Calculations on Si: silicon with 1 B and 1 Si added, structure 48b1cc with PBEsol yield an energy relative to the starting structure of -0.61 eV.